Simulation summary

tetragonal Mg3Ga2Si3N8 (P-4); r2SCAN+rVV10; ΔEf -1.2 eV atom⁻¹
La3Te2S2 (I213); r2SCAN+rVV10; total magnetic moment per atom 0.0 μB per atom
Cs2PdCl6 (Fm-3m); r2SCAN+rVV10; ΔEf -1.5 eV atom⁻¹
Lu2O2ClF (P4/nmm); optB86b-vdW; ΔEf -3.6 eV atom⁻¹